formula	space group	theory	remark	formation energy referenced to the Pnma phases of PtGe and PdGe [meV atom⁻¹]
Pd3PtGe4	No. 6	rSCAN	doubtful: it includes the strain energy of another functional's geometry	-8.701